Simulation summary

Calculations on a (1 0 0) slab of calcium magnesium phosphide CaMgP (I4/mmm) (4.1 Å thick) with r²SCAN yield an E_surf of 0.82 J m-2.
With r²SCAN, we obtain for a (10-10) slab of intermetallic Zr3Ru2NiGa3 (P-62m) (12.3 Å thick) an E_surf of 2.12 J m-2.
With PET-OMAD-S (machine-learned potential), we obtain for a (0 0 1) slab of Te (Pm-3m) (16.2 Å thick) an E_surf of 0.16 J m-2.
Calculations on a (1 1 0) slab of intermetallic YAg2In (Fm-3m) (9.7 Å thick) with PBEsol yield an E_surf of 1.20 J m-2.
Calculations on a (1 0 0) slab of Co2Ge3O8 (C2/m) (14.3 Å thick) with rigid-ion Morse (force field) yield an E_surf of 0.86 J m-2.
Calculations on a (0 0 1) slab of intermetallic VCr3 (Cmcm) (4.0 Å thick) with optPBE-vdW (remark: doubtful: it includes the strain energy of another functional's geometry) yield an E_surf of 3.16 J m-2.
With N12, we obtain for a (10-10) slab of Ni3Pd3Ge2Si (P-62m) (21.5 Å thick) (remark: doubtful: it includes the strain energy of another functional's geometry) an E_surf of 1.70 J m-2.
With PET-OMat-S (machine-learned potential), we obtain for the (100) surface of SrPt2GaGe (P4/nmm) (6.5 Å film) an E_surf of 0.74 J m-2.
With PBEsol, we obtain for a (1 0 0) slab of zirconium niobium carbide ZrNb2C2 (Immm) (9.7 Å thick) an E_surf of 3.38 J m-2.
Calculations on the (100) surface of Fe3Ni2 (Pmna) (6.0 Å film) with LDA (remark: doubtful: it includes the strain energy of another functional's geometry) yield an E_surf of 2.76 J m-2.
With PBEsol, we obtain for a (1 1 0) slab of half-Heusler RhTiSb (8.6 Å thick) an E_surf of 1.77 J m-2.
With PET-OMat-S (machine-learned potential), we obtain for a (1 1 0) slab of intermetallic RuIr4Co3 (P4/mmm) (5.6 Å thick) an E_surf of 2.82 J m-2.